Calculated properties

1. ordered ZrSi₀.₅Ge₀.₅ (010) surface [Pmn2₁, #31], film thickness 21.0 Å: SevenNet-0 (machine-learned potential) surface formation energy 1.84 J/m²
2. CaFe₂P₂ (101) surface [I4/mmm, #139], film thickness 3.6 Å: vdW-DF (remark: doubtful: it includes the strain energy of another functional's geometry) surface formation energy 1.59 J/m²
3. NiIn₄ (110) surface [Ccce, #68], film thickness 10.9 Å: DFT (PBEsol) surface formation energy 0.77 J/m²
4. rock-salt TiN [Fm-3m], (110) surface, 5.9 Å film: WC (remark: doubtful: it includes the strain energy of another functional's geometry) surface formation energy 3.03 J/m²
5. V₃B₄ (100) surface [Immm, #71], film thickness 4.4 Å: DFT (PBEsol) surface formation energy 4.16 J/m²
6. FeCoAs₂ (100) surface [Pmn2₁, #31], film thickness 8.5 Å: DFT (PBEsol) (remark: doubtful) surface formation energy 1.93 J/m²
7. ZrGeO4 [I-4m2], (100) surface, 3.8 Å film: DFT (PBEsol) surface formation energy 0.80 J/m²
8. tetragonal zircon BiVO4 [I41/amd], (110) surface, 7.7 Å film: r²SCAN+rVV10 (remark: doubtful: it includes the strain energy of another functional's geometry) surface formation energy 0.78 J/m²
9. InGaNSb (112̄0) surface [R3m, #160], film thickness 5.8 Å: DFT (r2SCAN) surface formation energy 0.47 J/m²
10. wurtzite cadmium(II) telluride (112̄0) surface [P6₃mc, #186], film thickness 9.2 Å: PBEsol+D3 surface formation energy 0.39 J/m²
11. MnRhP₄ (110) surface [P2/m, #10], film thickness 4.8 Å: CHGNet 0.3.0 (machine-learned potential) surface formation energy 0.27 J/m²
12. Cs2SiF6 [Fm-3m], (110) surface, 12.5 Å film: r²SCAN+rVV10 surface formation energy 0.26 J/m²
13. dicesium oxide (112̄0) surface [R3̄m, #166], film thickness 8.5 Å: MACE-MPA-0 (machine-learned potential) surface formation energy 0.15 J/m²
14. niobium(II) oxide (110) surface [Pm3̄m, #221], film thickness 6.9 Å: DFT (LDA) surface formation energy 3.13 J/m²
15. Nb4As3P [Cm], (010) surface, 3.4 Å film: PET-OMAD-S (machine-learned potential) surface formation energy 2.03 J/m²
16. ordered Cd₀.₅Zn₀.₅O (112̄0) surface [R3m, #160], film thickness 8.4 Å: DFT (PBEsol) surface formation energy 0.76 J/m²
17. RbAgHfTe₃ (010) surface [P2₁/m, #11], film thickness 6.3 Å: DFT (PBE) (remark: doubtful: it includes the strain energy of another functional's geometry) surface formation energy 0.35 J/m²
18. CaAlAs (112̄0) surface [P3m1, #156], film thickness 5.9 Å: DFT (LDA) (remark: doubtful: it includes the strain energy of another functional's geometry) surface formation energy 0.87 J/m²
19. ScBN₂ (001) surface [C2/m, #12], film thickness 4.9 Å: DFT (PBEsol) (remark: doubtful: it includes the strain energy of another functional's geometry) surface formation energy 0.59 J/m²
20. TiTa2Ru3 [P4/mmm], (101) surface, 11.6 Å film: PET-OMat-S (machine-learned potential) surface formation energy 2.53 J/m²
21. CsBaI₃ (010) surface [Pnma, #62], film thickness 10.5 Å: PET-OMat-S (machine-learned potential) surface formation energy 0.15 J/m²
22. praseodymium oxyselenide (112̄0) surface [P3̄m1, #164], film thickness 3.9 Å: DFT (PBEsol) surface formation energy 0.86 J/m²
23. TiGeSi [Fdd2], (010) surface, 10.8 Å film: PET-OMAD-S (machine-learned potential) surface formation energy 1.85 J/m²
24. TiVO₄ (100) surface [I4̄m2, #119], film thickness 5.6 Å: SevenNet-l3i5 (machine-learned potential) surface formation energy 0.59 J/m²
25. ordered CdS₀.₂Te₀.₈ (112̄0) surface [R3m, #160], film thickness 6.9 Å: PBE+D3 (remark: doubtful: it includes the strain energy of another functional's geometry) surface formation energy 0.36 J/m²
26. YScN₂ (110) surface [P4/mmm, #123], film thickness 14.2 Å: WC (remark: doubtful: it includes the strain energy of another functional's geometry) surface formation energy 1.13 J/m²
27. ordered Hf₀.₅Zr₀.₅O₂ (100) surface [P2₁, #4], film thickness 5.0 Å: SevenNet-0+D3(BJ) (machine-learned potential) surface formation energy 1.63 J/m²
28. L12 MnNi₃ (111) surface [Pm3̄m, #221], film thickness 4.1 Å: PET-OMat-S (machine-learned potential) surface formation energy 2.01 J/m²
29. zinc germanium dinitride (010) surface [P2₁/c, #14], film thickness 9.6 Å: DFT (r2SCAN) (remark: doubtful: it includes the strain energy of another functional's geometry) surface formation energy 1.49 J/m²
30. TiSi₃C₄ (112̄0) surface [P3m1, #156], film thickness 7.8 Å: AM05 (remark: doubtful: it includes the strain energy of another functional's geometry) surface formation energy 2.40 J/m²
31. HfTi₂N₃ (101̄0) surface [P3̄m1, #164], film thickness 8.0 Å: DFT (PBE) surface formation energy 2.50 J/m²
32. InBP₂ (112̄0) surface [P3m1, #156], film thickness 7.3 Å: r²SCAN+SOC (remark: doubtful: it includes the strain energy of another functional's geometry) surface formation energy 0.14 J/m²